First-principles data

| compound | symmetry | system | method | remark | result | expt. |
|---|---|---|---|---|---|---|
| WZ AsGa | - | level: amset-hse06, length: 16, thickness: 5, oxide: 1, gates: 2, supply: 0.7, off: -8 | hybrid DFT (HSE06) | - | polar-phonon scattering rate 1/τ_POP (minimum over carrier types) 5.5 per ps | - |
| NO5Sc6 | No. 164 | (01-12) surface plane | DFT (r2SCAN) | - | γ_surf 1.28 J/m² | - |
| AgAlP2Se3S3 | P-3 | - | hybrid DFT (HSE06) | - | theoretical smallest direct gap 2.56 eV; ρ 3.54 g cm⁻³; energy relative to competing phases 15 meV atom⁻¹ | - |
| As2CuGaGeP2Si | No. 1 | (101) surface plane | DFT (r2SCAN) | may be polar | γ_surf 0.98 J/m² | - |
| K3Ta3O6(BO3)2 | P-62m | - | DFT (r2SCAN) | - | ρ 5.54 g cm⁻³; energy relative to competing phases -16 meV atom⁻¹; cohesive energy (E_coh) 6.51 eV/atom | density 5.61 g/cm³ (single crystal, measured density) |
| BaO5Sr2Ti | No. 130 | - | hybrid DFT (HSE06) | - | theoretical Eg 4.34 eV | - |
| CsI5Sr2 | No. 140 | - | hybrid DFT (HSE06) | - | magnetization M 0.00 μB per atom | - |
| AlBe2F14H4InNNa2Tl3 | No. 1 | - | DD-RSH-CAM with spin-orbit coupling | - | theoretical DD-RSH-CAM minimum direct gap minus fundamental gap 0.06 eV | - |
| CrLu6O12 | No. 148 | temperature: 300 | Boltzmann equation in PET-MAD, on a structure that the potential relaxed and DFT didn't | - | relative coherence contribution to the lattice thermal conductivity at 300 K (BTE, machine-learned potential) 35.96 %; τ_4ph⁻¹/τ_tot⁻¹ for heat-carrying phonons at T = 300 K (machine-learned potential, Boltzmann equation) 13.1 %; cutoff MFP giving half of the total lattice thermal conductivity at 300 K by the BTE with a machine-learned force field 10.5 nm; phonon thermal conductivity along a at 300 K from the BTE with MLIP force constants 1.58 W/(m·K); b-axis lattice thermal conductivity at 300 K (machine-learned interatomic potential, phonon BTE) 1.58 W/(m·K); c-axis lattice thermal conductivity at 300 K from the Boltzmann transport equation with a machine-learned potential 1.97 W/(m·K) | - |
| perovskite CaCoH3 | - | - | DFT (r2SCAN) | - | formation energy -0.52 eV/atom | - |
| Cu2B2Se3S | Pmn21 | (120) surface | DFT (r2SCAN) | - | γ_surf 0.32 J/m² | - |
| FeMo4Re2Ta3 | No. 123 | (001) surface plane | DFT (r2SCAN) | - | work function 4.10 eV | - |